Simulation summary

gallium chromium fluoride (GaCrF6) (space group #148)
functional: r2SCAN+U
ΔEf: -2.98 eV atom⁻¹

lead tin oxide (PbSnO4) (space group #82)
functional: r2SCAN meta-GGA
ΔEf: -0.98 eV atom⁻¹

sodium copper sulfide (NaCuS2) (space group #58)
functional: r2SCAN+rVV10
ΔEf: -0.64 eV atom⁻¹

barium calcium zinc germanide (BaCaZn2Ge2) (space group #164), without spin polarization
functional: r2SCAN meta-GGA
ΔEf: -0.61 eV atom⁻¹